a calculation of effective masses (r2SCAN on HSE06+D3's structure, without spin-orbit coupling) gives Cu3Sn4Se2I7 (P3m1) a hole effective mass in the lightest direction of 0.21 mₑ, a hole effective mass in the heaviest direction of 20.22 mₑ, a VB1–VB2 splitting at the VBM of 0.14 eV, a minimum energy separation to the next conduction band for states near the CBM of 0.49 eV and a minimum energy spacing between the highest and second-highest valence bands near the band edge of 0.07 eV.
r2SCAN+D4 gives BiSbO2I2 (Pmma, orthorhombic) a hole effective mass in the lightest direction of 0.59 mₑ, a hole effective mass in the heaviest direction of 20.25 mₑ, a VB1–VB2 splitting at the VBM of 0.04 eV and a mean conduction-band effective mass parallel to the layers of 0.22 mₑ.
a calculation of effective masses (r2SCAN on HSE06+D3's structure, without spin-orbit coupling) gives HfSeS2 (P-1, triclinic) a hole effective mass in the lightest direction of 0.45 mₑ, a hole effective mass in the heaviest direction of 3.40 mₑ, a VB1–VB2 splitting at the VBM of 0.18 eV, a minimum energy separation to the next conduction band for states near the CBM of 0.06 eV, a minimum energy spacing between the highest and second-highest valence bands near the band edge of 0.02 eV and an abs(E_c↑ − E_c↓) of 0.00 eV.
a calculation of effective masses (r2SCAN on HSE06's structure, without spin-orbit coupling) predicts that LiCa2Zn2P3 (P63/mmc) has a hole effective mass in the lightest direction of 0.43 mₑ, a hole effective mass in the heaviest direction of 0.63 mₑ, a VB1–VB2 splitting at the VBM of 0.00 eV, a minimum energy separation to the next conduction band for states near the CBM of 0.00 eV, a minimum energy spacing between the highest and second-highest valence bands near the band edge of 0.00 eV and an average effective mass of the heavier carrier (r2SCAN) of 0.48 mₑ.